At the r2SCAN level, Fe5Pt4Ni (P4/mmm) (-1.5% uniaxial strain along [001]) shows a net spin moment of 1.8 μB/atom.
According to LDA (VWN), Pd2PtNi9 (P4/mmm, no. 123) has a net spin moment of 0.5 μB/atom.
At the mTASK level, Fe3InSn2 (P6/mmm, no. 191) (at 16 GPa) shows a net spin moment of 0.0 μB/atom.
According to OFR2, Mn2CSb (P63/mmc) has a net spin moment of 1.2 μB/atom.
According to M05-2X, Ac2CrAlO6 (P4/mmm, no. 123) (remark: not the ground state) has a net spin moment of 0.3 μB/atom.
According to r2SCAN+rVV10, Mn3Pb (Pm-3m, no. 221) (remark: not the ground state) has a net spin moment of 3.0 μB/atom.
At the HSE12 level, Ru2Pt3Ag3 (Pmm2, no. 25) shows a net spin moment of 0.8 μB/atom.
At the PBEsol level, PuCu2Si2 (I4/mmm, no. 139) shows a net spin moment of 0.0 μB/atom.
According to HSE06, UIrGa5 (P4/mmm, no. 123) has a net spin moment of 0.0 μB/atom.
At the r2SCAN level, NiAsO2 (P1, no. 1) (spins alternating (110) planes) shows a net spin moment of 0.0 μB/atom.
At the MS0 level, Fe3Ni (R-3m, no. 166) shows a net spin moment of 2.2 μB/atom.
According to HSE06, CrAu2 (Pnma, no. 62) (at 3 GPa) has a net spin moment of 0.0 μB/atom.
At the HSE06 level, Sc2FeCo3 (R-3m) (+0.8% biaxial strain in the (0001) plane) shows a net spin moment of 0.9 μB/atom.
At the rVV10 level, α-oxygen (O) (at 4.5 GPa) shows a net spin moment of 1.0 μB/atom.
At the LAK level, KFeO3 (R-3, no. 148) shows a net spin moment of 0.0 μB/atom.
At the MS-B86bl level, MnCo2Pb (Fm-3m, no. 225) (+1.5% uniaxial strain along [001]) shows a net spin moment of 1.3 μB/atom.
At the r2SCAN level, CoNiInSb (Pmma, no. 51) shows a net spin moment of 0.2 μB/atom.
At the WC level, TiFe2In (P4/mmm, no. 123) (spins up-down-up-down) shows a net spin moment of 0.0 μB/atom.
At the r2SCAN level, CrSn3 (I4/mmm, no. 139) shows a net spin moment of 1.1 μB/atom.
At the LDA level, TiBi2FeO6 (R-3, no. 148) shows a net spin moment of 0.4 μB/atom.
At the LDA (VWN) level, MgSmPd4In2 (R-3m) shows a net spin moment of 0.7 μB/atom.
At the r2SCAN level, Fe2Ni7 (P-31m, no. 162) shows a net spin moment of 0.4 μB/atom.
At the PBEsol level, U2RhMg8 (P4/mmm, no. 123) shows a net spin moment of 0.6 μB/atom.
At the r2SCAN level, Mn5Fe2Co7 (P4/mmm) shows a net spin moment of 2.2 μB/atom.
According to rev-vdW-DF2, Zr2TiCu3 (P4/mmm) has a net spin moment of 0.1 μB/atom.
At the r2SCAN level, OsTlI6 (R-3m) shows a net spin moment of 0.0 μB/atom.
At the PBEsol level, CaCoAgSi2 (I-4m2, no. 119) shows a net spin moment of 0.1 μB/atom.
According to LDA, Co3Ge2Te2 (R-3m, no. 166) has a net spin moment of 0.0 μB/atom.
According to r2SCAN, CoNb (Pm-3m) (on the lattice of CoV) has a net spin moment of 0.9 μB/atom.
According to PBEsol, Co5CuP (P4/mmm, no. 123) has a net spin moment of 0.8 μB/atom.
According to HISS, MnNi6Ga (P-6m2, no. 187) has a net spin moment of 1.1 μB/atom.
At the PBEsol level, FeCo4Ga3 (P4/mmm) shows a net spin moment of 0.7 μB/atom.